Simulation summary

KAsO3 (P-1, No. 2) | r2SCAN | LTC in the direction of easiest heat flow at 300 K from the phonon Boltzmann equation at the r2SCAN level 0.66 W/(m K)